| Formula | Space group | Case | Method | Remark | Result |
|---|---|---|---|---|---|
| OH⁻-induced Si–Si bond breaking in SiH(OSiH3)2–SiH3 in water (cluster model for native silicon oxide) | - | 1 M etchant, 3 more waters treated explicitly, associative channel | r2SCAN-D4/SMD//B3LYP-D4 | this method missed its lab check; in ωB97M-V/SMD it lies below a neighboring minimum, so is no barrier from that side | Gibbs energy of the first transition state relative to the separated reactants (Si-O forms and H transfer, 25 °C) 31.1 kJ/mol; Gibbs energy of the third transition state relative to the separated reactants (H transfer, 25 °C) -24.1 kJ/mol |
| zinc-blende GeSi | F-43m | Zn on Ge's site, in the growth that favours it most, with chemical potentials relative to the elements of 0 eV for Zn and 0 eV for Ge | r2SCAN with HSE06 band edges | not checked against measurements | formation energy with Fermi level at valence band top (charge 0) 1.94 eV; formation energy with Fermi level at valence band top (charge -1) 2.15 eV; formation energy with Fermi level at valence band top (charge -2) 2.60 eV; formation energy with Fermi level in mid gap 1.51 eV |